{"formula": "tetragonal Sn(110)/rock-salt NaI(100) junction", "xc": "r²SCAN+rVV10", "remark": "this method failed a lab check: work of separation", "work of separation [J/m²]": 0.228}
{"formula": "Ru(0001) bonded to SrMoO₄(112)", "xc": "r²SCAN+rVV10", "remark": "this method failed a lab check: a work of adhesion's change between two substrates", "work of separation [J/m²]": 1.01, "work of adhesion (capped at twice the metal surface energy) [J/m²]": 1.01, "contact angle (CA) [degrees]": 134}
{"formula": "rock-salt NaI(100)/cubic BaSe(100) junction", "xc": "r²SCAN+rVV10", "work of separation [J/m²]": 0.562, "shortest interatomic distance across the interface [Å]": 3.03, "potential step due to the interface dipole [eV]": 0.873}
{"formula": "cubic CdTe(110)/rhombohedral KErTe₂(101̄4) junction", "xc": "r²SCAN+rVV10", "work of separation [J/m²]": 0.409, "shortest interatomic distance across the interface [Å]": 2.90, "potential step due to the interface dipole [eV]": 0.483}
{"formula": "tetragonal ZnF₂(100)/orthorhombic Sr₂Nb₂O₇(010) junction", "xc": "r²SCAN+rVV10", "work of separation [J/m²]": 0.786, "shortest interatomic distance across the interface [Å]": 1.89, "potential step due to the interface dipole [eV]": 0.655}
{"formula": "cubic TiN(100)/cubic NaCl(100) junction", "xc": "r²SCAN+rVV10", "remark": "this method failed a lab check: work of separation", "work of separation [J/m²]": 0.334}
{"formula": "SiO₂(101) (P4₁2₁2)/trigonal Se(101̄0) junction", "xc": "r²SCAN+rVV10", "work of separation [J/m²]": 1.28, "shortest interatomic distance across the interface [Å]": 1.90, "potential step due to the interface dipole [eV]": 2.11}
{"formula": "fcc Pd(100)/TaN(101̄1) (P6̄m2) junction, coincidence cell 3", "xc": "r²SCAN+rVV10", "work of separation [J/m²]": 5.25, "shortest interatomic distance across the interface [Å]": 2.50, "ΔΦ (film relative to the substrate) [eV]": 0.899}
{"formula": "trigonal SiO₂(101̄1)/orthorhombic ScAlN₂(010) [wurtzite (10-10)] junction, coincidence cell 4", "xc": "r²SCAN+rVV10", "work of separation [J/m²]": 1.86, "shortest interatomic distance across the interface [Å]": 1.71, "potential step due to the interface dipole [eV]": 1.64}
{"formula": "fcc Ag(100)/AuCu3-type TmIn₃(100) junction", "xc": "r²SCAN+rVV10", "work of separation [J/m²]": 1.90, "shortest interatomic distance across the interface [Å]": 2.79, "ΔΦ (film relative to the substrate) [eV]": 0.721}
{"formula": "I4/mmm In(101) on P-3m1 La2O3(0001)", "xc": "r²SCAN+rVV10", "remark": "this method failed a lab check: work of separation", "work of separation [J/m²]": 0.553}
{"formula": "cubic MgAg(110)/β-PbF₂(110) junction", "xc": "r²SCAN+rVV10", "remark": "this method failed a lab check: work of separation", "work of separation [J/m²]": 0.785}
{"formula": "Fm-3m LuS(100) on Pnma Ni3B(011)", "xc": "r²SCAN+rVV10", "work of separation [J/m²]": 2.92, "shortest interatomic distance across the interface [Å]": 2.41, "ΔΦ (film relative to the substrate) [eV]": -2.35}
{"formula": "hexagonal MoS₂(0001)/tetragonal MnO₂(110) junction", "xc": "r²SCAN+rVV10", "work of separation [J/m²]": 0.435, "shortest interatomic distance across the interface [Å]": 3.01, "potential step due to the interface dipole [eV]": -1.68}
{"formula": "cubic MgS(100)/ferroelectric orthorhombic HfO₂(100) junction", "xc": "r²SCAN+rVV10", "work of separation [J/m²]": 1.64, "shortest interatomic distance across the interface [Å]": 1.97, "potential step due to the interface dipole [eV]": -0.676}
{"formula": "fluorite CaF₂(111)/xenotime TbPO₄(100) junction", "xc": "r²SCAN+rVV10", "work of separation [J/m²]": 1.13, "shortest interatomic distance across the interface [Å]": 2.16, "potential step due to the interface dipole [eV]": -0.558}
{"formula": "rhombohedral Al₂O₃(0001)/cubic AlAs(111)A junction", "xc": "r²SCAN+rVV10", "work of separation [J/m²]": 1.43, "shortest interatomic distance across the interface [Å]": 1.88, "potential step due to the interface dipole [eV]": -1.51}
{"formula": "P42/mnm TiO2(110) on P212121 BaSiO3(001), fit 2", "xc": "r²SCAN+rVV10", "work of separation [J/m²]": 0.680, "shortest interatomic distance across the interface [Å]": 1.82, "potential step due to the interface dipole [eV]": 1.47}
{"formula": "R-3c Al2O3(0001) on P63/mmc MoS2(0001)", "xc": "r²SCAN+rVV10", "work of separation [J/m²]": 0.436, "shortest interatomic distance across the interface [Å]": 2.77, "potential step due to the interface dipole [eV]": 0.626}
{"formula": "Ta(110) bonded to Ta₂O₅(110)", "xc": "r²SCAN+rVV10", "remark": "this method failed a lab check: a work of adhesion's change between two substrates", "work of separation [J/m²]": 2.00, "work of adhesion (capped at twice the metal surface energy) [J/m²]": 2.00, "contact angle (CA) [degrees]": 108}
{"formula": "tetragonal CrO₂(110)/marcasite-type CuSe₂(010) junction", "xc": "r²SCAN+rVV10", "work of separation [J/m²]": 0.870, "shortest interatomic distance across the interface [Å]": 1.74, "ΔΦ (film relative to the substrate) [eV]": 0.968}
{"formula": "Fm-3m Pt(111) on P6/mmm TaB2(0001), fit 3", "xc": "r²SCAN+rVV10", "work of separation [J/m²]": 6.04, "shortest interatomic distance across the interface [Å]": 2.51, "ΔΦ (film relative to the substrate) [eV]": 0.895}
{"formula": "P21 Te2O5(001) on P63/mmc K3Bi(0001)", "xc": "r²SCAN+rVV10", "work of separation [J/m²]": 1.30, "shortest interatomic distance across the interface [Å]": 2.48}
{"formula": "P4/nmm BaHBr(001) on Cmcm InVO4(112)", "xc": "r²SCAN+rVV10", "work of separation [J/m²]": 0.523, "shortest interatomic distance across the interface [Å]": 2.50, "potential step due to the interface dipole [eV]": -1.49}